First-principles data

a shorted capacitor of wurtzite Al0.67Sc0.33N (0001) between Mo(110) electrodes, 8 cation planes thick, ordered alloy with zigzag chains of the rarer cation, bcc Mo strained to fit the film, single domain, with Y in place of all the outermost cations at its top interface, polarized toward the top interface, planes counted from the interface that the polarization points away from by r²SCAN+rVV10 (remark: not checked against measurements; an interface reacted) => Fermi-level density of states of cation layer 7 0.012 per eV per cation, Fermi-level density of states of cation layer 8 0.23 per eV per cation
short-circuited TaN(111)/Hf$_{0.5}$Zr$_{0.5}$O$_{2}$(001)/TaN(111) capacitor with a polar Pca2_1 film and Ta-terminated electrodes, 8 cation planes thick, ordered alloy, rock-salt TaN strained to fit the film, abrupt single-domain model, polarization counted from cubic fluorite, with 1 O removed for each outermost cation at its top interface, polarized away from the top interface, planes counted from the interface that the polarization points away from by r²SCAN+rVV10 (remark: not checked against measurements) => Fermi-level density of states of cation layer 7 0.0078 per eV per cation, Fermi-level density of states of cation layer 8 0.18 per eV per cation
Pt(001) top electrode / P4mm PbTiO$_{3}$(001) / SrO-terminated SrRuO$_{3}$(001) bottom electrode stack under short-circuit conditions, 17 cation planes thick, ending in TiO2, cubic perovskite SrRuO3 and fcc Pt strained to fit the film, abrupt single-domain model, polarized away from the top interface, reached by spontaneous reversal from the opposite polarity, planes counted from the interface that the polarization points away from by r²SCAN+rVV10 (remark: not checked against measurements) => Fermi-level density of states of cation layer 7 7.9e-06 per eV per cation, Fermi-level density of states of cation layer 8 1.6e-05 per eV per cation, Fermi-level density of states of cation layer 9 0.00010 per eV per cation, Fermi-level density of states of cation layer 10 0.00014 per eV per cation, Fermi-level density of states of cation layer 11 0.0071 per eV per cation, Fermi-level density of states of cation layer 12 0.0010 per eV per cation
short-circuited Pt(111)/wurtzite Al$_{0.67}$Sc$_{0.33}$N(0001)/Pt(111) capacitor, 8 cation planes thick, ordered alloy with zigzag chains of the rarer cation, fcc Pt strained to fit the film, abrupt single-domain model, with Ti in place of the metal of the electrode's first plane at its top interface, polarized away from the top interface, planes counted from the interface that the polarization points away from by r²SCAN+rVV10 (remark: not checked against measurements; an electrode reconstructed) => Fermi-level density of states of cation layer 7 0.0091 per eV per cation, Fermi-level density of states of cation layer 8 0.021 per eV per cation